Zr2Ti3CrN6 in P-1, Pb substituting for Zr, 1 in 4
functional: GAM
density of states N(E) averaged over approximately EF ± 0.4 eV: 0.442 states/eV per atom
spin polarisation of the electronic states near the Fermi level: 2.04 %
net magnetic moment of the simulation cell (spin only): 4.255 μB
largest local magnetic moment (spin contribution): 2.704 μB

HfTi5N5 in C2/m, Nb substituting for Hf, 1 in 4
functional: DFT (r2SCAN)
density of states N(E) averaged over approximately EF ± 0.4 eV: 0.463 states/eV per atom

MgV2O4 in I41/amd, Pb substituting for V, 1 in 8
functional: DFT (PBEsol)
density of states N(E) averaged over approximately EF ± 0.4 eV: 0.562 states/eV per atom
spin polarisation of the electronic states near the Fermi level: -10.01 %
net magnetic moment of the simulation cell (spin only): 0.551 μB
largest local magnetic moment (spin contribution): 1.421 μB

intermetallic MoAl4 in Cm
functional: HSEsol
density of states N(E) averaged over approximately EF ± 0.4 eV: 0.260 states/eV per atom

intermetallic Sr2Pt3Sn in R-3m, La at the Sr position (LaSr), on 1 of 8 sublattice sites
functional: DFT (r2SCAN)
density of states N(E) averaged over approximately EF ± 0.4 eV: 0.447 states/eV per atom

intermetallic Nb7Mo5 in Cmmm, neutral missing Mo atom (VMo) (next to 8 Nb), supercell of 24 atoms
functional: hybrid DFT (HSE06)
density of states N(E) averaged over approximately EF ± 0.4 eV: 0.720 states/eV per atom

ZrTi5C6 (zirconium titanium carbide) in P4/mmm
functional: HISS
density of states N(E) averaged over approximately EF ± 0.4 eV: 0.090 states/eV per atom

intermetallic Ti2Sn in Pnma
functional: DFT (r2SCAN)
density of states N(E) averaged over approximately EF ± 0.4 eV: 0.935 states/eV per atom